First-principles data

With r2SCAN, we obtain for orthorhombic TbPtGe (Pnma) a bulk modulus of 132 GPa.